DFT results

Calculations on Mg4La4CdHg3In4 (space group P-43m) with r²SCAN+SOC yield a formation energy per atom of -0.50 eV/atom. Calculations on Pd4Cu3Sn (space group I4/mmm) with r2SCAN meta-GGA yield a formation energy per atom of -0.29 eV/atom. Calculations on CsRbK2Cl4 (space group P2/m) with r2SCAN meta-GGA yield a formation energy per atom of -2.21 eV/atom. With GGA-PBEsol, we obtain for ordered SnAs0.25P0.75 (space group Pm-3m, No. 221) a formation energy per atom of -0.07 eV/atom. With r2SCAN meta-GGA, we obtain for Zr2VSb (space group P4/mmm) a formation energy per atom of -0.33 eV/atom. With GGA-PBEsol, we obtain for PdCo2Fe2Ni2 (space group Pm, No. 6) (Pm order with 42% unlike pairs) a formation energy per atom of 0.07 eV/atom. With r2SCAN meta-GGA, we obtain for MgZn3Se2Te2 (space group Cmmm) a formation energy per atom of -0.51 eV/atom. With PET-OMat-S (machine-learned potential), we obtain for Pd3Ni3Ag2AuGa6 (space group R3) a formation energy per atom of -0.30 eV/atom. Calculations on FeBa2H6 (space group Fm-3m, No. 225) with PET-OMat-S (machine-learned potential) yield a formation energy per atom of -0.47 eV/atom. Calculations on ordered Bi2Se0.25S1.25Te1.5 (space group Pm, No. 6) with PET-OMat-S+D3(BJ) (machine-learned potential) yield a formation energy per atom of -0.36 eV/atom. With GGA-PBEsol, we obtain for InV2C (space group P6_3/mmc, No. 194) a formation energy per atom of -0.44 eV/atom. Calculations on Fe6IrGa (space group R-3m) with r2SCAN meta-GGA yield a formation energy per atom of -0.12 eV/atom. Calculations on Pb2P3O10 (space group Cm, No. 8) with GGA-PBEsol yield a formation energy per atom of -1.97 eV/atom. With RPA@PBEsol, we obtain for GaCu2Mn (space group Fm-3m, No. 225) (started as I4/mmm) (remark: doubtful: it includes the strain energy of another functional's geometry) a formation energy per atom of -0.13 eV/atom. With rev-vdW-DF2, we obtain for Ga2Ir2La (space group I4/mmm, No. 139) a formation energy per atom of -0.66 eV/atom. Calculations on PdGaCl6 (space group P-1) with r2SCAN meta-GGA yield a formation energy per atom of -0.78 eV/atom. Calculations on AuLaTe2 (space group Pnnm, No. 58) with MACE-MPA-0 (machine-learned potential) (remark: doubtful: it relaxed to a cell whose proportions differ from the given one's by over 8%) yield a formation energy per atom of -1.02 eV/atom. Calculations on NbLi2F6 (space group P312, No. 149) with MS-B86bl yield a formation energy per atom of -2.77 eV/atom. With GGA-PBEsol, we obtain for AgLa2Sb2O (space group C2/m, No. 12) a formation energy per atom of -1.58 eV/atom. With r2SCAN meta-GGA, we obtain for Zn6Ba5 (space group P-6m2, No. 187) a formation energy per atom of -0.17 eV/atom. Calculations on ZnPbSbF (space group P4/nmm, No. 129) with OFR2 (remark: doubtful: it includes the strain energy of another functional's geometry) yield a formation energy per atom of -0.86 eV/atom. With r2SCAN meta-GGA, we obtain for Ti2CaKO6 (space group P4/mmm, No. 123) a formation energy per atom of -2.97 eV/atom. With PET-MAD-S 1.6 (machine-learned potential), we obtain for LiRbGeF6 (space group P312, No. 149) a formation energy per atom of -2.99 eV/atom. Calculations on Cu4RbFr3 (space group Pmmm, No. 47) with r²SCAN+SOC yield a formation energy per atom of 0.58 eV/atom.